formula; symmetry; system; theory; remark; result
WC; P-6m2; Zn on W's site; RPBE on r2SCAN geometries; not checked against measurements; solution energy (against bulk Zn and bulk W) 4.67 eV
tetragonal NbAl3; I4/mmm; Mn substitutional on Nb (Mn(Nb)); optB86b-vdW on r2SCAN geometries; not checked against measurements; solution energy (against bulk Mn and bulk Nb) 1.24 eV
amorphous Ta50C25N25 with one added Pt atom; -; relaxed from the largest voids, site-averaged; r²SCAN; "not checked against measurements; a learned potential made the glass; the glass settled further at some sites; an estimate, as the glass settled further at some sites"; solution energy (against bulk Pt) 0.28 eV
NiSi; Pnma; interstitial V; optB86b-vdW on r2SCAN geometries; "not checked against measurements; it pushes an atom of Ni off its site"; solution energy (against bulk V) 1.74 eV
interstitial Ca atom in Si-rich hydrogenated amorphous silicon nitride (a-SiN:H) containing 13 at.% H; -; charge +2, Fermi level at the gap centre, ⟨lowest-energy site⟩ averaged over the simulation cells; PBEsol on r2SCAN geometries; "not checked against measurements; the glass is a bond-switching model"; "solution energy (against bulk Ca) -0.88 eV; solution energy (against a free Ca atom) -2.99 eV"
MoN; Pnma; F trapped at a vacancy of Mo, F next to 2 Mo and 3 N, host N displaced off the lattice sites, including the vacancy's formation, F taken from HF with release of H2, removed Mo referred to the pure element; PBEsol on rescaled r2SCAN geometries; "not checked against measurements; the defect's cell may have distorted, which slightly raises its energy"; "solution energy (without zero-point energy) 3.98 eV; solution energy (with zero-point energy from r2SCAN) 3.94 eV"
PtAl2; Fm-3m; Ge on Pt's site; RPBE on r2SCAN geometries; not checked against measurements; solution energy (against bulk Ge and bulk Pt) 2.01 eV
non-crystalline La2Si2O7; -; one Ne atom, lowest-energy interstitial site of one cell, centre 2.68 Å from the nearest pristine host atom, shortest contact with the host Ne···O 2.73 Å; r2SCAN on r2SCAN+rVV10 geometries; "not checked against measurements; a learned potential made the glass"; solution energy (from the free gas, negative if bound) 0.01 eV
orthorhombic RhSi; Pnma; Pt substitutional on Si (Pt(Si)); RPBE on r2SCAN geometries; not checked against measurements; solution energy (against bulk Pt and bulk Si) 2.82 eV
cubic Al; Fm-3m; Br interstitial (Br(i)), ground-state site, Br–Al coordination number 4, bromine uptake from HBr with H2 evolution; r2SCAN+rVV10 on rescaled r2SCAN geometries; "not checked against measurements; the small cell strains the interstitial, raising its energy"; "solution energy (without zero-point energy) 5.24 eV; solution energy (with zero-point energy from r2SCAN) 5.25 eV"
V2N; P-31m; Fe on V's site; PBEsol on r2SCAN geometries; not checked against measurements; solution energy (against bulk Fe and bulk V) 1.70 eV
amorphous GeSe2; -; one CH4 molecule, at one cell's lowest site, centred 3.61 Å from the nearest atom of the undisturbed glass, closest contact H to Se 3.09 Å; rev-vdW-DF2 on r2SCAN+rVV10 geometries; "not checked against measurements; a learned potential made the glass"; solution energy (from the free gas, negative if bound) -0.30 eV
amorphous ZnSnO3 with one added Co atom; -; charge +2, Fermi level at the gap centre, ⟨lowest-energy site⟩ averaged over the simulation cells; r²SCAN; "not checked against measurements; a learned potential made the glass; charge or spin leaves the guest in some cells"; "solution energy (against bulk Co) -1.68 eV; solution energy (against a free Co atom) -6.30 eV"
hexagonal MoP; P-6m2; bound B–vacancy pair, with the vacancy on the Mo site,, B neighbouring 3 P and 3 Mo, vacancy creation included, B dissolved from rhombohedral α-B, Mo removed to its elemental phase; PBEsol on rescaled r2SCAN geometries; not checked against measurements; solution energy (without zero-point energy) 3.96 eV
cubic HfC; Fm-3m; Au interstitial (Au(i)); r²SCAN; "not checked against measurements; it pushes an atom of C off its site"; solution energy (against bulk Au) 7.80 eV
hexagonal Pd2Si; P-62m; Ge substitutional on Si (Ge(Si)), lowest-energy inequivalent site; PBEsol on r2SCAN geometries; not checked against measurements; solution energy (against bulk Ge and bulk Si) 0.46 eV
hexagonal NbSi2; P6222; Y substitutional on Si (Y(Si)); RPBE on r2SCAN geometries; not checked against measurements; solution energy (against bulk Y and bulk Si) 2.79 eV
non-crystalline Na2Si2O5; -; one He atom, lowest-energy interstitial site of one cell, centre 2.31 Å from the nearest pristine host atom, shortest contact with the host He···Na 2.35 Å; r2SCAN on r2SCAN+rVV10 geometries; "not checked against measurements; a learned potential made the glass"; solution energy (from the free gas, negative if bound) 0.07 eV
zirconium diboride; No. 191; Zn atom occupying a B lattice site; PBEsol on r2SCAN geometries; "not checked against measurements; may not be converged with the cell's size"; solution energy (against bulk Zn and bulk B) 2.88 eV
non-crystalline TiSi2O6; -; one NO molecule, lowest-energy interstitial site of one cell, centre 2.93 Å from the nearest pristine host atom, shortest contact with the host N···Ti 2.46 Å; rev-vdW-DF2 on r2SCAN+rVV10 geometries; "not checked against measurements; a learned potential made the glass; the search can miss sites where the gas takes an electron or reacts"; solution energy (from the free gas, negative if bound) -0.50 eV
hexagonal TaN; P-6m2; Cl interstitial (Cl(i)), ground-state site, kick-out geometry with Cl on the N site, Cl neighbors: 6 Ta and 4 N, matrix N shifted off-lattice, Cl source gas: Cl2; PBEsol on rescaled r2SCAN geometries; "not checked against measurements; the small cell strains the interstitial, raising its energy"; "solution energy (without zero-point energy) 8.89 eV; solution energy (with zero-point energy from r2SCAN) 8.95 eV"
HfN; Fm-3m; Os on N's site; optB86b-vdW on r2SCAN geometries; not checked against measurements; solution energy (against bulk Os and N2) 8.46 eV
TaSi2; P6222; Rh on Si's site, rich limits set by the pure elements or spontaneous vacancies, ignoring other compounds; PBEsol on r2SCAN geometries; not checked against measurements; "solution energy (Ta-rich, Rh from bulk Rh) -0.06 eV; solution energy (Si-rich, Rh from bulk Rh) 0.82 eV"
cubic Mo3Si; Pm-3n; Bi substitutional on Mo (Bi(Mo)); r²SCAN; not checked against measurements; solution energy (against bulk Bi and bulk Mo) 5.33 eV